Simulation summary

r2SCAN molecular dynamics gives the recoil ejection of Hf(NH2) from the surface of aminated m-HfO2(001) surface, with 3.8 nm⁻² bridging NH2 and 3.8 nm⁻² bridging OH (Hf at z_top − 2.15 Å (z_top = highest atom), Hf(NH2) kicked as one unit along the outward normal with its shared ligands, bonded to the surface via 5 Hf-O and 1 N-Hf, A = 1.06 nm², T = 0 K, 14.65 eV recoil, single trajectory, fragment = kicked atoms + ligands that went with them − any that came off) (remark: may be off, as the trajectory didn't conserve energy well) a kinetic energy of the departing fragment along the normal (at 176.8 fs) of 1.02 eV, a kinetic energy of the departing fragment along the normal (at 222.08 fs) of 1.21 eV, a kinetic energy of the departing fragment along the normal (at 273.07 fs) of 0.71 eV, a kinetic energy of the departing fragment along the normal (at 337.57 fs) of 0.47 eV and a kinetic energy of the departing fragment along the normal (at 406.41 fs) of 0.61 eV.
r2SCAN on r2SCAN+rVV10 geometries predicts that the adsorbed product of the step O-H* + Fe(iPr-amd)2 → O-Fe(iPr-amd)* + HiPr-amd (iPr-amd = N,N'-diisopropylacetamidinato) on silanol-terminated SiO2 (α-cristobalite, (101) face) with 4.9 single ≡Si–OH sites per nm² (coverage = 0.61/nm2) (remark: the product may have lower forms) has a shift of the vacuum level by the adsorbate (relative to the adsorbate-free surface) of -0.65 eV.